Calculations on the second intermediate in the aqueous cleavage of the Y-O bond of Y(OH)2(H2O)-OSi(OH)3 (a cluster model of a silicate of Y) by H3PO4 (3 further explicit waters, etchant at 1 mol/L, a path on which the metal first binds the new group; at this point: with the bond whole and a new group other than water on the metal) with ωB97M-V/SMD//B3LYP-D4 yield a Wiberg bond index of the Y–O bond to the leaving group of 0.58 and an IAO partial charge of the leaving oxygen atom of -1.02 e.